Calculated properties

When the (10-10) surface of NaN3 (R-3m) (10.5 Å film) is calculated with HSE03, the calculated smallest valence-to-conduction band gap at the same k-point is 2.408 eV.
When a Fe-for-Cu substitution (FeCu) in trigonal Mg6Pd2Cu (P-3m1) (1 in 4) is calculated with DFT-PBEsol, the ΔE_sub is 1.4 eV.
When an As-for-Te substitution (AsTe) (site 1 of 5) in monoclinic ordered Mg0.4Cd0.4Zn0.2Te (Cm) (1 in 15) is calculated with hybrid DFT (HSE06), the calculated widest DOS gap near the Fermi level E_F is 1.874 eV and the calculated electronic gap between occupied and empty levels is 0.000 eV.
When IrZnIn2 (P63/mmc) is calculated with MACE-MPA-0 (machine-learned potential), the lowest ω_opt(Γ) (< 0 if imaginary) is 52.55 cm-1.
We ran r²SCAN+SOC on a Lu-for-Ta substitution (LuTa) in trigonal TaB2 (P-3m1) (1 in 18) (remark: doubtful) and found that its ΔE_sub is -1.3 eV.
We ran r²SCAN+rVV10 on the (010) surface of NaNiO2 (Pmmn) (6.8 Å film) and found that its CBM depth below vacuum is 3.8 eV.
We ran r²SCAN+rVV10 on the (100) tetragonal ordered Ba0.5Sr0.5WO4 surface (I-4m2) (7.8 Å film) and found that its CBM depth below vacuum is 2.3 eV.
We ran DFT (LDA) on monoclinic CoTeI (C2/m) and found that its formation energy from the elements is -0.3 eV/atom.